Calculated properties

Calculations on Sc4IrAg3 [P4/mmm, no. 123] with r²SCAN yield a mean Bader effective charge Q_B of Sc of 1.57 e, a mean Bader effective charge Q_B of Ir of -1.99 e and a mean Bader effective charge Q_B of Ag of -1.43 e.
Calculations on C12H14FeN2O2S2 [P-1] with r2SCAN+rVV10 yield a mean Bader effective charge Q_B of N of -1.17 e, a mean Bader effective charge Q_B of H of 0.06 e, a mean Bader effective charge Q_B of Fe of 1.05 e, a mean Bader effective charge Q_B of C of 0.31 e, a mean Bader effective charge Q_B of O of -1.22 e and a mean Bader effective charge Q_B of S of -0.39 e.
With r²SCAN, we obtain for BaFeN3 [C2/m, no. 12] a mean Bader effective charge Q_B of Ba of 1.49 e, a mean Bader effective charge Q_B of Fe of 0.89 e and a mean Bader effective charge Q_B of N of -0.79 e.
Calculations on HfTiPd2 [P4/mmm, no. 123] with r²SCAN yield a mean Bader effective charge Q_B of Hf of 1.45 e, a mean Bader effective charge Q_B of Ti of 1.16 e and a mean Bader effective charge Q_B of Pd of -1.30 e.
With r2SCAN+rVV10, we obtain for Sr2Rh3PdBi4 [P-4m2, no. 115] a mean Bader effective charge Q_B of Sr of 1.42 e, a mean Bader effective charge Q_B of Rh of -0.78 e, a mean Bader effective charge Q_B of Pd of -0.58 e and a mean Bader effective charge Q_B of Bi of 0.02 e.
Calculations on Ti2VIn [P4/mmm, no. 123] with r²SCAN yield a mean Bader effective charge Q_B of Ti of 0.72 e, a mean Bader effective charge Q_B of V of -0.41 e and a mean Bader effective charge Q_B of In of -1.03 e.
With r²SCAN, we obtain for YAu11In [C2/m, no. 12] a mean Bader effective charge Q_B of Y of 1.96 e, a mean Bader effective charge Q_B of Au of -0.26 e and a mean Bader effective charge Q_B of In of 0.92 e.
With r²SCAN, we obtain for Li3Nb6O11 [P-3m1, no. 164] a mean Bader effective charge Q_B of Li of 0.91 e, a mean Bader effective charge Q_B of Nb of 1.92 e and a mean Bader effective charge Q_B of O of -1.29 e.
With r²SCAN, we obtain for ZrPd6Pt [P4/mmm, no. 123] a mean Bader effective charge Q_B of Zr of 1.83 e, a mean Bader effective charge Q_B of Pd of -0.25 e and a mean Bader effective charge Q_B of Pt of -0.30 e.
Calculations on Rb3Ti2Cl9 [Cmc21, no. 36] with r2SCAN+U+rVV10 yield a mean Bader effective charge Q_B of Rb of 0.88 e, a mean Bader effective charge Q_B of Ti of 1.90 e and a mean Bader effective charge Q_B of Cl of -0.72 e.
With r2SCAN+rVV10, we obtain for BaPdBi2 [Cmcm, no. 63] a mean Bader effective charge Q_B of Ba of 1.28 e, a mean Bader effective charge Q_B of Pd of -0.64 e and a mean Bader effective charge Q_B of Bi of -0.32 e.
Calculations on Y2IrAuIn4 [Amm2, no. 38] with r²SCAN yield a mean Bader effective charge Q_B of Y of 1.69 e, a mean Bader effective charge Q_B of Ir of -1.74 e, a mean Bader effective charge Q_B of Au of -1.54 e and a mean Bader effective charge Q_B of In of -0.02 e.
Calculations on MgIr4Ga3 [P4/mmm] with r²SCAN yield a mean Bader effective charge Q_B of Mg of 1.64 e, a mean Bader effective charge Q_B of Ir of -1.05 e and a mean Bader effective charge Q_B of Ga of 0.86 e.
Calculations on CsMo3O9 [C2/m, no. 12] with r2SCAN+U yield a mean Bader effective charge Q_B of Cs of 0.93 e, a mean Bader effective charge Q_B of Mo of 2.74 e and a mean Bader effective charge Q_B of O of -1.02 e.
Calculations on Co2PdPtGe2 [P4mm] with r²SCAN yield a mean Bader effective charge Q_B of Co of 0.11 e, a mean Bader effective charge Q_B of Pd of -0.17 e, a mean Bader effective charge Q_B of Pt of -0.54 e and a mean Bader effective charge Q_B of Ge of 0.25 e.
Calculations on Zr3CuZn8 [R3m, no. 160] with r²SCAN yield a mean Bader effective charge Q_B of Zr of 1.22 e, a mean Bader effective charge Q_B of Cu of -0.19 e and a mean Bader effective charge Q_B of Zn of -0.44 e.
With r²SCAN, we obtain for La3PO3 [C2/m] a mean Bader effective charge Q_B of La of 1.98 e, a mean Bader effective charge Q_B of P of -1.79 e and a mean Bader effective charge Q_B of O of -1.38 e.
With r2SCAN+rVV10, we obtain for Sb2TeI [R-3m, no. 166] a mean Bader effective charge Q_B of Sb of 0.39 e, a mean Bader effective charge Q_B of Te of -0.38 e and a mean Bader effective charge Q_B of I of -0.39 e.
With r²SCAN, we obtain for Ca2Ni3RhGe4 [P-4m2, no. 115] a mean Bader effective charge Q_B of Ca of 1.40 e, a mean Bader effective charge Q_B of Ni of -0.42 e, a mean Bader effective charge Q_B of Rh of -0.69 e and a mean Bader effective charge Q_B of Ge of -0.21 e.
Calculations on Cs3HF2 [I4/mmm, no. 139] with r2SCAN+rVV10 yield a mean Bader effective charge Q_B of Cs of 0.84 e, a mean Bader effective charge Q_B of H of -0.75 e and a mean Bader effective charge Q_B of F of -0.89 e.
Calculations on CsNaSi2O5 [Pna21, no. 33] with r²SCAN yield a mean Bader effective charge Q_B of Cs of 0.88 e, a mean Bader effective charge Q_B of Na of 0.89 e, a mean Bader effective charge Q_B of Si of 3.32 e and a mean Bader effective charge Q_B of O of -1.68 e.
Calculations on Sr3N [P63/mcm] with r2SCAN+rVV10 yield a mean Bader effective charge Q_B of Sr of 0.69 e and a mean Bader effective charge Q_B of N of -2.06 e.
Calculations on Ba2RhAgGa [P4/nmm] with r²SCAN yield a mean Bader effective charge Q_B of Ba of 1.16 e, a mean Bader effective charge Q_B of Rh of -0.81 e, a mean Bader effective charge Q_B of Ag of -1.26 e and a mean Bader effective charge Q_B of Ga of -0.25 e.
With r²SCAN, we obtain for BaMg2Ni [Cmcm, no. 63] a mean Bader effective charge Q_B of Ba of 0.99 e, a mean Bader effective charge Q_B of Mg of 0.93 e and a mean Bader effective charge Q_B of Ni of -2.85 e.